| crystal | case | method | result |
|---|---|---|---|
| WC-type HfS | - | LAK | volume 17.5 Å³ per atom |
| HfSn2Se6 | nanosheet, both in-plane lattice constants changed by +0.75% | PET-MAD-S 1.6 (machine-learned potential) | energy relative to the unstrained cell 1.141 meV/atom; mean in-plane stress, positive in tension 0.571 N/m |